Calculated properties

MoOCl4(g) + 2 HCOOH(g) = Mo(s) + 2 CO2(g) + (1/2) O2(g) + 4 HCl(g) by rev-vdW-DF2 (remark: this method missed its lab check, putting depositions too far uphill) => electronic reaction energy 3.25 eV, reaction free energy with each gas at 1 bar (200 °C) 0.74 eV, reaction free energy with each gas at 1 bar (300 °C) 0.30 eV, reaction free energy with each gas at 1 bar (400 °C) -0.14 eV